First-principles data

Crystal; Space group; System; Functional; Result
Hf6N2O; P-31m; neutral N vacancy, 27-atom cell; r2SCAN+SOC; density of electronic states g(E) within roughly 0.4 eV on either side of the Fermi level 0.536 states/eV per atom
K4W2OCl10; I4/mmm, no. 139; neutral potassium monovacancy (10-fold site), 34-atom cell; PBEsol; density of electronic states g(E) within roughly 0.4 eV on either side of the Fermi level 0.615 states/eV per atom
AlB2-type TaB2; P6/mmm; -; PBEsol; density of electronic states g(E) within roughly 0.4 eV on either side of the Fermi level 0.326 states/eV per atom
NbMo5PtAg; Pmm2; Au substituting for Ag, 1 in 4; r2SCAN+SOC; density of electronic states g(E) within roughly 0.4 eV on either side of the Fermi level 0.947 states/eV per atom
AlB2-type zirconium boride; -; antimony-on-zirconium substitution, 6.25% Sb; HSE06; density of electronic states g(E) within roughly 0.4 eV on either side of the Fermi level 0.092 states/eV per atom
Mg3ZnAl3Ge2; P31m, no. 157; neutral aluminum monovacancy, 27-atom cell; LDA; density of electronic states g(E) within roughly 0.4 eV on either side of the Fermi level 0.292 states/eV per atom
Y8Sb3Te4; C2/m, no. 12; phosphorus-on-tellurium substitution (site 3 of 3), 1 in 8; r2SCAN+SOC; density of electronic states g(E) within roughly 0.4 eV on either side of the Fermi level 0.433 states/eV per atom
SrCuGe; P63/mmc; neutral Ge-on-Cu antisite, 24-atom cell; PBEsol; density of electronic states g(E) within roughly 0.4 eV on either side of the Fermi level 0.467 states/eV per atom
TiNbAl2; I-4m2; Hg substituting for Al (site 1 of 2), 1 in 18; WC; density of electronic states g(E) within roughly 0.4 eV on either side of the Fermi level 0.663 states/eV per atom
HfTa2Zr3GaBi2; Amm2, no. 38; -; PBEsol; density of electronic states g(E) within roughly 0.4 eV on either side of the Fermi level 0.689 states/eV per atom
antiperovskite MgCo3C; -; -; HSE06; "density of electronic states g(E) within roughly 0.4 eV on either side of the Fermi level 0.479 states/eV per atom; spin polarization near the Fermi level -79.40 %; largest atomic spin magnetic moment 1.920 Bohr magnetons"
Ta5V5Ge6; Amm2, no. 38; -; HSE06; density of electronic states g(E) within roughly 0.4 eV on either side of the Fermi level 0.409 states/eV per atom
Ti3Ni; P4/mmm, no. 123; -; HSE06; density of electronic states g(E) within roughly 0.4 eV on either side of the Fermi level 0.833 states/eV per atom
InGa3As2Sb2; Pmm2, no. 25; neutral native indium interstitial, 32-atom cell; PBEsol; density of electronic states g(E) within roughly 0.4 eV on either side of the Fermi level 0.185 states/eV per atom
Pd9Ag2Sn; P4/mmm, no. 123; -; r2SCAN; density of electronic states g(E) within roughly 0.4 eV on either side of the Fermi level 0.793 states/eV per atom
Cr3Si-type Mo3Al; -; iron-on-molybdenum substitution, 16.7% Fe; LDA; density of electronic states g(E) within roughly 0.4 eV on either side of the Fermi level 0.663 states/eV per atom